Simulation summary

crystal; system; functional; remark; lower bound on the magnitude of the TS imaginary frequency [cm-1]
GaN(101̄0) with each topmost Ga capped by one OH and each topmost N by one H; etch step *Ga + *OH + HCl(g) → *Ga-Cl + H2O(g) (HCl turning OH into H2O), 0.99 nm² cell; r2SCAN+rVV10; "the saddle covers only a later part of the step; so low a frequency is only rough"; 89
dimerized Si₀.₅Ge₀.₅(100)-(2×1) with all dimer atoms singly capped by hydrogen; "etch step (*Si)2Si(OH)2 + H2O(g) → (*Si)Si(OH)3 + *SiH (H2O breaking the Si-Si back bond; once the site has reacted with 1 H2O), at the Si that starts bonded to O at 1.64, O at 1.65, Si at 2.36 and Si at 2.36 Å, whose 2.36 Å bond breaks, 1.22 nm² cell"; r2SCAN+rVV10; "one random arrangement of the alloy; so low a frequency is only rough"; 87